DFT-r2SCAN predicts that an O atom (bonded to 2 In and 1 Ga; 2.94 Å from the defect) at an O vacancy holding one H (charge +1; as H on metal; the missing O was bonded to 3 In and 1 Zn; nearest metals In at 2.1 Å, In at 2.2 Å, Zn at 2.6 Å, In at 2.7 Å and Zn at 2.9 Å) in amorphous In-Ga-Zn-O (In:Ga:Zn = 3:1:1) (remark: such values missed their lab check; a learned potential made the glass; the sign means little, as η is near 1) has a C_Q(¹⁷O) of -3.65 MHz and a η$_Q$ of 0.92.